HSE06 gives near-interfacial V_O in an amorphous HfO2/InGaZn4O7 bilayer, both layers amorphous (a-InGaZn4O7 side, 2.0 Å from interface 2, local coordination 1 Ga + 1 In + 2 Zn) (remark: one site in one model; this method missed its lab check) an isotropic hyperfine coupling constant A_iso of the 69Ga nucleus with the most spin density, charge state +1 of 1775.9 MHz.
rev-vdW-DF2 predicts that the CHCHCHCC adsorbate on Ru(10-11) (remark: this method missed its lab check) has a ΔE_form (ref. CH4(g) and H2(g)) of 4.07 eV.
ωB97M-V/C-PCM//B3LYP-D4 predicts that the cleavage of the Si–N bond in the silicon nitride model cluster SiF3-N(SiH3)2 by aqueous HF2⁻ in the presence of NH4⁺ (associative mechanism, 3 additional explicit waters, preformed etchant complex at 1 mol/L) (remark: this method missed its lab check; in ωB97M-V/SMD it lies below a neighboring minimum, so is no barrier from that side) has a G(TS1) − G(separated reactants) for Si–F formation at 25 °C of 35.2 kJ/mol.
transition-state theory on r²SCAN+rVV10 predicts that (diisopropylamino)silane adsorbed on a full inhibitor layer of (dimethylamino)trimethylsilane (bound by SiMe3(NMe2) → SiC5H14N* + ½ H2; 2.0 per nm²), less one molecule per cell, on clean Mo(110) (1.54 nm² surface unit cell) (remark: not checked against measurements; with estimated vibrations) has an Arrhenius activation energy for molecular desorption (250 °C) of 3.46 eV, a log10 of the prefactor of molecular desorption in s⁻¹ at 250 °C of 18.7, a log10(k_des/s⁻¹) for molecular desorption at 150 °C of -22.6, a log10(k_des/s⁻¹) for molecular desorption at 250 °C of -14.6 and a log10(k_des/s⁻¹) for molecular desorption at 350 °C of -9.3.
optB88-vdW//rev-vdW-DF2 gives SiH3Cl(ads) → SiH2Cl(ads) + H(ads) on HfSi(210) (Si termination, b < c < a setting) (remark: not checked against measurements) a Δ_rE for separately adsorbed species of 0.00 eV.
r2SCAN predicts that an O atom (bonded to 1 Ga and 2 Zn; 3.16 Å from the defect) at interstitial H (charge +1; as a hydroxyl; nearest metals Zn at 2.4 Å, Zn at 2.4 Å, In at 2.6 Å, Zn at 2.7 Å and In at 2.9 Å) in InGaZnO4 quenched into the amorphous state at 3 K ps⁻¹ (remark: such values missed their lab check; a learned potential made the glass) has a ¹⁷O NMR quadrupolar coupling parameter C_Q of 5.51 MHz and a η (EFG) of 0.29.
HSE06 on r²SCAN geometries gives 4H-SiC (P63mc) doped with nitrogen to 1.3×10²¹ cm⁻³ (2.78% of the carbon sites) (ordered neutral h-site dopants, 4 Si neighbors, undoped-host lattice (r2SCAN), site sym. 3m, w/o SOC) (remark: this method missed its lab check; another form is close in energy, and other methods may prefer it) a c-axis optical effective mass of the undoped host at the same electron density in the rigid-band approximation of 0.695 m_0 and a free-carrier optical mass for light polarized perpendicular to c (rigid-band host, equal electron concentration) of 0.365 m_0.
r2SCAN predicts that In_Al in YAl3N4 in No. 8 (chemically ordered alloy, 2a site, 4 N neighbors, mean bond length 1.96 Å) (remark: this charge state isn't settled) has a net atomic charge of In from Bader analysis, defect charge state +1 of 1.50 e.
BEEF-vdW on rev-vdW-DF2 geometries predicts that an ordered monolayer of the thiol C11H22S (R-SH → RS* + ½ H2, R = undec-10-enyl) on clean Cu(111) (5.21 molecules per square nanometre, with 2 in the computational cell) (remark: not checked against measurements; without the metal adatoms that real thiolates bind) has a per-molecule reaction energy ΔE_r (from the uncoated surface and gaseous reactant, ΔE_r < 0 favorable) of -1.21 eV.
r²SCAN ΔSCF on r²SCAN+rVV10 geometries predicts that an N atom (in C6H16HfN2; bonded to 2 C and Hf, and to Si of the surface) of reacted Hf(NEtMe)4 (split into C6H16HfN2 (on O and Si) and 2 × C3H8N (on Si)) on surface of dried amorphous SiO2, with exposed Si atoms under strain and 1.4 free OH per square nanometre (areal coverage of 0.69 per square nanometer) (remark: its lab check passed, but had no case like this; one small patch, and a learned potential made the glass; the surface is metastable, as it has a lower form; other products may be lower) has a BE(N 1s) relative to E_vac of the surface prior to adsorption (single-line experimental calibration) of 404.51 eV.
rev-vdW-DF2 predicts that NH3 on the mixed aluminum/iridium-terminated IrAl (110) surface (remark: this method missed its lab check on binding energies) has a harmonic-oscillator adsorption free energy at 10 Pa, 200 °C of 0.21 eV, a harmonic-oscillator adsorption free energy at 10 Pa, 300 °C of 0.43 eV and a harmonic-oscillator adsorption free energy at 10 Pa, 400 °C of 0.65 eV.
r²SCAN-D4/SMD//B3LYP-D4 gives Si–N bond cleavage by F⁻ in the silicon nitride cluster model Si(NH2)2(OH)-NH2 in aqueous solution (1 M etchant, 3 more waters treated explicitly, associative channel) (remark: this method missed its lab check) a Gibbs free energy of the product complex relative to the separated reactants at 25 °C of -14.6 kJ/mol.
PBEsol on r²SCAN+rVV10 geometries gives a free-standing (-101) slab of monoclinic (P21/c) ZrO2 with 8 cation layers (biaxially strained by -1.5%, no adsorbates) (remark: not checked against measurements) an E_surf (mean of both faces, relative to the equally strained crystal) of 1.38 J/m^2, an energy with respect to strain-free monoclinic bulk (P21/c) of 376.8 meV per cation, a bulk energy difference ΔE (equally strained parent crystal minus unstrained monoclinic P21/c) of 6.5 meV per cation and an absolute difference in E_vac between the top and bottom surfaces of 0.00 eV.
scalar-relativistic PBE0 gives an isolated S⁰–Mn⁰ atom pair (CM-frame energies, classical scattering off the repulsive wall of the lowest electronic state found) (remark: not checked against measurements) a transport cross section at 100 eV of 3.00 Å², a transport cross section at 300 eV of 1.81 Å², a transport cross section at 1000 eV of 0.898 Å² and a transport cross section at 3000 eV of 0.412 Å².
DD-PBE0 on HSE06 geometries gives P on N's site in beta-Si3N4 in P63/m (charge +1, spin 1/2, on the N site with 3 Si at a mean 1.73 Å, about C3h symmetry, nucleus: Si with 3 N at 1.70 to 1.71 Å and 1 P at 2.12 Å, 2.12 Å from the atom with the most spin, mean of 3 alike) (remark: this charge is never the stable one; the isotropic part lacks core polarization) a ²⁹Si isotropic hyperfine coupling constant of 20.6 MHz and a silicon-29 dipolar hyperfine coupling constant (A∥ − A_iso)/2 of 1.13 MHz.
r²SCAN+rVV10 gives the reaction O-H* + Ti(OiPr)4 → O-Ti(OiPr)3* + iPrOH (first ligand exchange) on hydroxylated α-Al2O3(0001), with 15.3 bridging OH per nm² (1.37 nm² cell) a d(H–O) at the TS (bond formed) of 1.22 angstrom, a d(Ti–O) at the TS (bond formed) of 2.19 angstrom, a R(O-H) in the transition-state geometry, bond broken of 1.18 angstrom, a R(Ti-O) in the transition-state geometry, bond broken of 2.24 angstrom and a lower bound on the TS imaginary frequency of 660 cm^-1.